two-step thermal ALD of PtSi on the Si termination of PtSi(011) (axis convention b < a < c) with the PtF6 half-cycle followed by the Si3H8 half-cycle, doses: 10 Pa for 2 s then 100 Pa for 10 s, with 5 s purges by a mean-field microkinetic model on rev-vdW-DF2 (worse than guessing on published processes) (remark: this model missed its lab check; some by-products' volatility is assumed; saturation is unsure, as dense layers rebuild the surface; by-products leave only because the model's crowding weakens their binding; self-limited growth; the amount may depend on the film's assumed reach) => net Pt growth per cycle (200 °C) 3.3 atoms/nm², net Si growth per cycle (200 °C) 3.3 atoms/nm², net Pt growth per cycle (300 °C) 7.2 atoms/nm², net Si growth per cycle (300 °C) 7.2 atoms/nm², net Pt growth per cycle (400 °C) 7.9 atoms/nm², net Si growth per cycle (400 °C) 7.9 atoms/nm²